Simulation summary

AlIn3Sb4 under +1.6% strain | golden rule on k·p from HSE with spin-orbit coupling, exact exchange interpolated by composition | radiative coefficient B 1.41 10⁻¹⁰ cm³/s
SrCaH3(BH4) in P21/c | r2SCAN meta-GGA | formation energy -0.53 eV/atom
cubic scandium(III) nitride | DFT (PBE) | formation energy -1.90 eV/atom; vs measured: formation enthalpy = -75 kcal/mol (298 K)
barium monogermanide (BaGe) in Cmcm, #63 | DFT (PBE) | density 5.20 g/cm³ | energy above competing phases -34 meV/atom | cohesive energy 3.42 eV/atom | states at Fermi level 0.31 per eV per atom